First-principles data

Crystal & Space group & System & Functional & Remark & Result \\
\hline
monoclinic HfO2 & P21/c & interstitial Co, net spin 2 μB at charge +1 and 1 μB at charge 0, in a metastable form at charge 0 & HSE & such values missed their lab check & Franck–Condon shift d$_{FC}$ in charge state +1, from the geometry of charge state 0 1.03 eV; Huang–Rhys factor S for relaxation in charge state +1 from the geometry of charge state 0 42; effective vibrational energy ħΩ of the charge +1 state along the +1/0 configuration coordinate 19 meV; Franck–Condon shift d$_{FC}$ in charge state 0, from the geometry of charge state +1 1.00 eV; Huang–Rhys factor S for relaxation in charge state 0 from the geometry of charge state +1 37; effective vibrational energy ħΩ of the charge 0 state along the +1/0 configuration coordinate 21 meV \\
α-quartz SiO$_{2}$ & - & carbon replacing oxygen (C$_{O}$), μ$_{tot}$(q = 0) = 2 μB, μ$_{tot}$(q = -1) = 1 μB & HSE & such values missed their lab check & Franck–Condon shift d$_{FC}$ in charge state 0, from the geometry of charge state -1 1.33 eV; Huang–Rhys factor S for relaxation in charge state 0 from the geometry of charge state -1 27; effective vibrational energy ħΩ of the charge 0 state along the 0/-1 configuration coordinate 42 meV; Franck–Condon shift d$_{FC}$ in charge state -1, from the geometry of charge state 0 1.31 eV; Huang–Rhys factor S for relaxation in charge state -1 from the geometry of charge state 0 27; effective vibrational energy ħΩ of the charge -1 state along the 0/-1 configuration coordinate 41 meV \\
4H-SiC & P63mc & interstitial W, net spin 1 μB at charge +3 and 0 μB at charge +2 & r²SCAN & such values missed their lab check & Franck–Condon shift d$_{FC}$ in charge state +3, from the geometry of charge state +2 0.35 eV; Huang–Rhys factor S for relaxation in charge state +3 from the geometry of charge state +2 9.8; effective vibrational energy ħΩ of the charge +3 state along the +3/+2 configuration coordinate 28 meV; Franck–Condon shift d$_{FC}$ in charge state +2, from the geometry of charge state +3 0.38 eV; Huang–Rhys factor S for relaxation in charge state +2 from the geometry of charge state +3 11; effective vibrational energy ħΩ of the charge +2 state along the +3/+2 configuration coordinate 30 meV \\
β-Si3N4 & P63/m & Mg on Si's site next to a vacancy of N, on the N site with 3 Si neighbours at a mean 1.73 Å, net spin 0 μB at charge +1 and 1 μB at charge 0 & r²SCAN & a lower electronic state was found; one charge is never the lowest (negative U); such values missed their lab check & Franck–Condon shift d$_{FC}$ in charge state +1, from the geometry of charge state 0 1.46 eV; Huang–Rhys factor S for relaxation in charge state +1 from the geometry of charge state 0 46; effective vibrational energy ħΩ of the charge +1 state along the +1/0 configuration coordinate 28 meV; Franck–Condon shift d$_{FC}$ in charge state 0, from the geometry of charge state +1 2.13 eV; Huang–Rhys factor S for relaxation in charge state 0 from the geometry of charge state +1 54; effective vibrational energy ħΩ of the charge 0 state along the +1/0 configuration coordinate 37 meV \\
wurtzite GaN & P6$_{3}$mc, #186 & germanium replacing nitrogen (Ge$_{N}$), total magnetic moment 0 μB for q = +5 and 1 μB for q = +4, metastable configuration at q = +4 & r²SCAN & it has rearranged away from the named sites; the same atoms are lower as another defect; one charge is never the lowest (negative U); an unsure charge correction; such values missed their lab check & Franck–Condon shift d$_{FC}$ in charge state +5, from the geometry of charge state +4 1.11 eV; Huang–Rhys factor S for relaxation in charge state +5 from the geometry of charge state +4 41; effective vibrational energy ħΩ of the charge +5 state along the +5/+4 configuration coordinate 24 meV; effective vibrational energy ħΩ of the charge +4 state along the +5/+4 configuration coordinate 25 meV \\